Compound; Symmetry; System; Method; Remark; Result
amorphous In-Ga-O with In:Ga = 1:1; -; "O atom (bonded to 2 In and 2 Ga; 3.17 Å from the defect) at an O vacancy holding one H (charge -1; as H on metal; the missing O was bonded to 3 In and 1 Ga; nearest metals Ga at 1.7 Å, In at 1.8 Å, In at 2.5 Å, Ga at 3.6 Å and Ga at 3.7 Å)"; HSE06 on r2SCAN geometries; "such values missed their lab check; a learned potential made the glass; metals trap two of the electrons, and in HSE06 such forms are almost never as stable as charge +1"; ¹⁷O C_Q 2.35 MHz
Mo; Im-3m; free-standing 0.45 nm thick (110) film, 2 atomic layers, 300 K, current along [001]; RPBE on rescaled r2SCAN geometries; not checked against measurements; "ballistic conductance per width G/W at -0.2 eV relative to the Fermi level 10.8 G₀/nm; ballistic conductance per width G/W at -0.1 eV relative to the Fermi level 11.0 G₀/nm; ballistic conductance per width G/W at +0.1 eV relative to the Fermi level 10.8 G₀/nm; ballistic conductance per width G/W at +0.2 eV relative to the Fermi level 11.1 G₀/nm"
gas-phase DEA channel NiCl2(OH2) + e⁻ → NiCl(OH2)⁻ (as loosely bound fragments) + Cl; -; -; CCSD(T)//ωB97X-D3(BJ); "not checked against measurements; a ground state's spin is unsure; an electronic state is unsure"; E_th (thermochemical, 0 K) 2.90 eV
amorphous SiO2 film surface with an areal OH density of 4.1/nm²; -; "reaction O-[C3H9Si]* + Hf(OtBu)4 → O-Hf(OtBu)3* + [C3H9Si]OtBu (Hf(OtBu)4 = tetrakis(tert-butoxo)hafnium) at a full inhibitor layer of (dimethylamino)trimethylsilane (bound by SiMe3(NMe2) + H* → SiC3H9* + C2H7N; 2.8 per nm²), less one molecule per cell,, 1.45 nm² surface unit cell"; r2SCAN+rVV10; "one patch of a glass that a learned potential made; the slab has a lower form"; "Bader charge of the reacting Si atom at the transition state 3.04 e; Bader charge of the reacting Hf atom at the transition state 2.65 e"